Calculated properties

Within DFT-r2SCAN, ordered Ge0.5Si2.5N4 (I-4, No. 82) (+2% isotropic strain within the (110) plane) is found to have a length of lattice vector c of 6.664 angstrom, a mass per unit volume of 3.814 g/cm3, a ⟨dNN⟩ of 1.757 angstrom, a smallest first-neighbour distance of silicon of 1.731 angstrom, a distance from Si to its farthest first-shell neighbor of 1.786 angstrom and an out-of-plane strain ε⊥ for the (110) orientation of -1.086 %. NiSO (R3m, No. 160) was studied in PBE+D3(BJ) (remark: doubtful), where its length of lattice vector c equals 14.41 angstrom.